Computed values

When the band of the O-H stretch of OH bonded to Hf (the 2nd highest in wavenumber of 3 such; one mode per cell) at the reacting site before the step Hf-O-H* + HfCl4 → Hf-O-HfCl3* + HCl (earlier: HfCl4 binds at O-H and loses Cl as HCl, then H2O replaces the grafted group's Cl with OH, releasing HCl (three times)) on α-cristobalite SiO2(101) with 4.9 single silanols per nm² (1.6 nm² cell) is calculated with rev-vdW-DF2, the mean length of the stretching bonds is 0.969 Å.